First-principles data

1. monoclinic La5Co4 [C2/m, #12]: r2SCAN meta-GGA 5d orbital population per La atom (occupied states) 2.4, occupied La 5d band centre relative to E_F -1.59 eV, 4f orbital population per La atom (occupied states) 0.2, occupied La 4f band centre relative to E_F -1.27 eV, 3d orbital population per Co atom (occupied states) 7.8, occupied Co 3d band centre relative to E_F -2.07 eV
2. tetragonal SrAu6Si2 [P4/mmm, #123]: r2SCAN meta-GGA 5d orbital population per Au atom (occupied states) 9.7, occupied Au 5d band centre relative to E_F -4.76 eV, 3p orbital population per Si atom (occupied states) 3.3, occupied Si 3p band centre relative to E_F -3.98 eV